First-principles data

polar Pca2₁ phase of ZrO₂ with 3.12 cat.% Ca and compensating vacancies on 1.56% of O sites, (001)-oriented film at -2% biaxial strain, single Zr₃₁CaO₆₃ special quasirandom structure, lowest unconstrained polarization-switching path found for 32 formula units by r²SCAN (remark: not checked against measurements) -> ΔEsw (switching barrier) 27.0 meV per formula unit
wurtzite AlN with 16.7% B on the cation sublattice, (0001)-oriented film at -2% biaxial strain, single Al₄₀B₈N₄₈ special quasirandom structure, lowest unconstrained polarization-switching path found for 48 formula units by HSE06 on r²SCAN+rVV10 geometries (remark: not checked against measurements) -> ΔEsw (switching barrier) 82.4 meV per formula unit
wurtzite GaN with Y on 33.3% of the cation sites, (0001) film at +1% biaxial strain, one quasi-random Ga32Y16N48 cell, lowest unconstrained path found for polarization reversal in 48 formula units by GGA-PBEsol (remark: not checked against measurements) -> ΔEsw (switching barrier) 48.9 meV per formula unit
Si-doped polar orthorhombic ZrO₂ (Pca2₁) with Si on 6.25% of cation sites, -2% biaxially strained (111) film, disorder represented by a single Zr₃₀Si₂O₆₄ SQS, concerted polarization flip via Pbcm as the oxygens pass between cations from one side of their plane to the other by r²SCAN+rVV10 (remark: not checked against measurements; the polar phase is strongly distorted) -> ΔEsw (switching barrier) 128.3 meV per formula unit, energy difference between the reversed and initial states at fixed dopant positions -17.8 meV per formula unit, Ps along c (ΔP/2) 82.6 μC/cm², Ps along the film normal 49.6 μC/cm²
layer-ordered wurtzite AlN with B on 25% of cation sites, filling one basal plane after the next adjacent one, stress-free conditions, Al₃₆B₁₂N₄₈ computational cell, concerted polarization reversal of the whole cell via the layered hexagonal geometry by DFT-LDA (remark: not checked against measurements) -> ΔEsw (switching barrier) 509.1 meV per formula unit, energy difference between the reversed and initial states at fixed dopant positions -0.1 meV per formula unit
wurtzite Al₀.₇₅Sc₀.₂₅N with 8.33% La on the cation sublattice, (0001) film, 0% biaxial strain, Al₃₂Sc₁₂La₄N₄₈ SQS cell, homogeneous polarization switching via the h-BN-like structure by r²SCAN+rVV10 (remark: not checked against measurements) -> ΔEsw (switching barrier) 343.7 meV per formula unit, energy difference between the reversed and initial states at fixed dopant positions 23.3 meV per formula unit, Ps along c (ΔP/2) 110.6 μC/cm²
wurtzite AlN with Lu on 16.7% of the cation sites, (0001) film at -1% biaxial strain, one quasi-random Al40Lu8N48 cell, uniform polarization reversal through the layered hexagonal structure by GGA-PBEsol (remark: not checked against measurements) -> ΔEsw (switching barrier) 413.8 meV per formula unit, energy difference between the reversed and initial states at fixed dopant positions 3.0 meV per formula unit, Ps along c (ΔP/2) 126.4 μC/cm²
polar Pca2₁ phase of Hf₀.₅Zr₀.₅O₂ with 3.12 cat.% Mn and compensating vacancies on 1.56% of O sites, no applied stress, one quasirandom Zr₁₆Hf₁₅MnO₆₃ supercell, single-domain homogeneous reversal by way of the T phase (P4_2/nmc) by GGA-PBEsol (remark: not checked against measurements) -> ΔEsw (switching barrier) 48.2 meV per formula unit, energy difference between the reversed and initial states at fixed dopant positions 10.7 meV per formula unit, Ps along c (ΔP/2) 50.4 μC/cm²
polar orthorhombic (Pca21) ZrO2 with Al on 6.25% of the cation sites and compensating vacancies on 1.56% of the O sites, (001) film at +1% biaxial strain, one quasi-random Zr30Al2O63 cell, lowest unconstrained path found for polarization reversal in 32 formula units by HSE06 on r²SCAN+rVV10 geometries (remark: not checked against measurements; the path passes a structure below both polar states) -> ΔEsw (switching barrier) 10.1 meV per formula unit
Pca21-phase HfO₂ doped with 6.25% Al and 3.12% Si (cation-site basis) and containing 1.56% compensating O vacancies (O-site basis), unstressed, one Hf₂₉Al₂SiO₆₃ SQS, uniform polarization inversion, SA-type oxygen displacement across the cation planes, Pbcm structure on the path by r²SCAN+rVV10 (remark: not checked against measurements) -> ΔEsw (switching barrier) 192.1 meV per formula unit, energy difference between the reversed and initial states at fixed dopant positions 21.0 meV per formula unit, Ps along c (ΔP/2) 80.9 μC/cm²
Ti-doped polar orthorhombic ZrO₂ (Pca2₁) with Ti on 6.25% of cation sites, (111)-oriented film at -1% biaxial strain, single Zr₃₀Ti₂O₆₄ special quasirandom structure, lowest unconstrained polarization-switching path found for 32 formula units by r²SCAN (remark: not checked against measurements) -> ΔEsw (switching barrier) 24.1 meV per formula unit
polar Pca2₁ orthorhombic ZrO₂, (111)-oriented layer strained biaxially by +2%, whole-crystal polarization flip by way of the tetragonal polymorph by HSE06 on r²SCAN+rVV10 geometries (remark: not checked against measurements) -> ΔEsw (switching barrier) 27.6 meV per formula unit
Al,Ta-codoped polar orthorhombic Hf₀.₅Zr₀.₅O₂ (Pca2₁) with 3.12% Al and 3.12% Ta on the cation sites, unstressed, one Hf₁₅Zr₁₅AlTaO₆₄ SQS, uniform polarization inversion, SA-type oxygen displacement across the cation planes, Pbcm structure on the path by DFT-LDA (remark: not checked against measurements) -> ΔEsw (switching barrier) 143.5 meV per formula unit, energy difference between the reversed and initial states at fixed dopant positions -1.0 meV per formula unit, Ps along c (ΔP/2) 69.4 μC/cm²
La,Ta-codoped polar orthorhombic Hf₀.₅Zr₀.₅O₂ (Pca2₁) with 3.12% La and 3.12% Ta on the cation sites, unstressed, one Hf₁₅Zr₁₅LaTaO₆₄ SQS, uniform polarization inversion, SA-type oxygen displacement across the cation planes, Pbcm structure on the path by GGA-PBEsol (remark: not checked against measurements) -> ΔEsw (switching barrier) 145.8 meV per formula unit, energy difference between the reversed and initial states at fixed dopant positions 0.8 meV per formula unit, Ps along c (ΔP/2) 67.3 μC/cm²
Gd,F-codoped polar orthorhombic ZrO₂ (Pca2₁) with Gd on 3.12% of cation sites and F on 1.56% of anion sites, stress-free, one SQS (Zr₃₁GdO₆₃F), homogeneous switching, polar layers become spacers and spacers become polar by GGA-PBEsol (remark: not checked against measurements) -> ΔEsw (switching barrier) 46.7 meV per formula unit, energy difference between the reversed and initial states at fixed dopant positions 15.8 meV per formula unit, Ps along c (ΔP/2) 52.8 μC/cm²
wurtzite Ga₀.₇₅Sc₀.₂₅N with 4.17% Y on the cation sublattice, stress-free, one Ga₃₄Sc₁₂Y₂N₄₈ SQS, homogeneous ferroelectric reversal along the path through the layered-hexagonal nonpolar reference by r²SCAN+rVV10 (remark: not checked against measurements) -> ΔEsw (switching barrier) 243.5 meV per formula unit, energy difference between the reversed and initial states at fixed dopant positions 4.2 meV per formula unit